DFT results

Task: estimate the r2SCAN result for lateral Sn transport along the coincidence interface of the (111) face of Rh with the Si-terminated (111) face of 3C-SiC (4:3 surface unit cells, twist angle 30°, in-plane strain in SiC of 0.7% and 0.7%) (remark: this method missed its lab check; an idealized interface).
Answer: energy change on segregation from the lowest-energy site in bulk Rh (negative if energetically favourable) -0.12 eV

Task: estimate the r2SCAN result for Mg at the Σ9 (114)[1-10] symmetric tilt boundary in face-centred cubic Rh (solute concentration per unit boundary area: 0.82 nm⁻²) (remark: this method missed its lab check).
Answer: E_seg at the most stable site (reference: most stable site in bulk Rh, negative = bound) -0.66 eV

Task: estimate the r2SCAN result for boron diffusion along the CSL heterointerface of Rh(111) and Ta-terminated TaN(0001) in the WC structure (16:13 surface unit cells, twist angle 13.9°, in-plane strain in TaN of 1.5% and 1.5%) (remark: this method missed its lab check; an idealized interface).
Answer: energy change on segregation from the lowest-energy site in bulk Rh (negative if energetically favourable) -0.27 eV

Q: What does r2SCAN give for P diffusion along the coherent interface of Rh(111) with Ru(0001) (matched at 1:1 surface cells, rotated by 0°, Ru strained by -0.6% and -0.6%) (remark: this method missed its lab check; an idealized interface)?
A: The energy change on segregation from the lowest-energy site in bulk Rh (negative if energetically favourable) is -0.03 eV.

Task: estimate the r2SCAN result for diffusion of Sb along the Rh(111)–α-Al2O3(0001) coincidence boundary, Al2O3 being Al-terminated (3:1 surface unit cells, twist angle 30°, in-plane strain in Al2O3 of -2.2% and -2.2%) (remark: this method missed its lab check; an idealized interface; the cell's two interfaces act on each other across the thin layer).
Answer: energy change on segregation from the lowest-energy site in bulk Rh (negative if energetically favourable) -0.92 eV